{"compound": "Np3HfZr2N6", "space_group": "C2/m", "method": "DFT-r2SCAN", "states at Fermi level with spin-orbit coupling [per eV per atom]": 0.43}
{"compound": "YMn2PN", "space_group": "Cmcm, orthorhombic", "method": "DFT-r2SCAN", "field gradient Vzz (P) [×10²¹ V/m²]": -1.33, "field gradient's asymmetry (P)": 0.07, "field gradient Vzz (N) [×10²¹ V/m²]": -1.14, "field gradient's asymmetry (N)": 0.27, "quadrupole coupling size (N) [MHz]": 0.566, "highest NQR line (N) [MHz]": 0.462}
{"compound": "Ba6GaBr5", "space_group": "C2/m, monoclinic", "method": "r²SCAN+rVV10", "states at the Fermi level [per eV per atom]": 0.40}
{"compound": "Li6BiP", "space_group": "R-3m, rhombohedral", "method": "DFT-r2SCAN", "nearest neighbours (Li–P) [Å]": 2.51, "nearest neighbours (Li–Li) [Å]": 2.65, "nearest neighbours (Li–Bi) [Å]": 2.84}
{"compound": "RbLiSb2Se4", "space_group": "Cmcm, orthorhombic", "method": "r²SCAN+rVV10", "nearest neighbours (Li–Se) [Å]": 2.43, "nearest neighbours (Sb–Se) [Å]": 2.85, "nearest neighbours (Rb–Se) [Å]": 3.32}
{"compound": "SrLaAgTe3", "space_group": "C2/m, monoclinic", "method": "r²SCAN+rVV10", "band centre from the valence band top (filled shells, Te 5s) [eV]": -10.44, "electrons per atom (filled shells, Te 5p)": 4.9, "band centre from the valence band top (filled shells, Te 5p) [eV]": -1.96}
{"compound": "BaGaAs", "space_group": "C2/m, monoclinic", "method": "r²SCAN+rVV10", "resistivity times mean free path along worst axis [×10⁻¹⁶ Ω m²]": 122}
{"compound": "La2Ir9B6", "space_group": "P6/mmm, hexagonal", "method": "DFT-r2SCAN", "mean Bader basin volume (La) [Å³]": 19.4, "mean Bader basin volume (Ir) [Å³]": 18.0, "mean Bader basin volume (B) [Å³]": 6.7}
{"compound": "CrNi5", "space_group": "Cmmm, orthorhombic", "method": "DFT-r2SCAN", "reflectance (450 nm) [%]": 63, "reflectance (550 nm) [%]": 66, "reflectance (633 nm) [%]": 67, "reflectance (650 nm) [%]": 68}
{"compound": "wurtz-stannite Cu2CdSnS4", "method": "r²SCAN shifted to the HSE06 gap", "calculated onset above band gap [eV]": 0.03, "onset of direct absorption at 10 per μm [eV]": 2.24, "direct absorption at 589 nm [per μm]": 8.7, "efficiency of an ideal solar cell 0.5 μm thick by direct absorption [%]": 32.3}
{"compound": "BiCrNbO6", "space_group": "Cmm2, orthorhombic", "method": "r²SCAN+U", "mean Bader basin volume (Bi) [Å³]": 14.6, "mean Bader basin volume (Cr) [Å³]": 7.9, "mean Bader basin volume (Nb) [Å³]": 9.2, "mean Bader basin volume (O) [Å³]": 13.0}
{"compound": "C13H14O5", "space_group": "P21, monoclinic", "method": "r²SCAN with spin–orbit coupling", "r2SCAN gap with the coupling [eV]": 4.12}
{"compound": "(N2H6)(H2PO4)2", "space_group": "P21/c, monoclinic", "method": "r²SCAN+rVV10", "mean Bader basin volume (N) [Å³]": 11.8, "mean Bader basin volume (H) [Å³]": 1.7, "mean Bader basin volume (P) [Å³]": 2.9, "mean Bader basin volume (O) [Å³]": 16.7}
{"compound": "LaPS4", "space_group": "P21/m, monoclinic", "method": "r²SCAN+rVV10", "bulk over shear modulus": 2.19, "longitudinal sound speed [km/s]": 3.39, "transverse sound speed [km/s]": 1.80, "mean sound speed [km/s]": 2.02, "Debye temperature [K]": 205, "minimum lattice thermal conductivity [W/(m K)]": 0.45}
{"compound": "Y2Ir3Al9", "space_group": "Cmcm, orthorhombic", "method": "DFT-r2SCAN", "unscreened plasma energy of free electrons [eV]": 3.39, "least unscreened plasma energy over polarisations [eV]": 2.38, "lowest plasmon [eV]": 17.77, "sunlight absorbed by an opaque piece [%]": 53, "daylight through a 10 nm film [%]": 23, "width of hyperbolic range [eV]": 0.00}
{"compound": "Yb3SbIBr2", "space_group": "P4/mmm", "method": "DFT-HSE06", "calculated band gap [eV]": 1.21}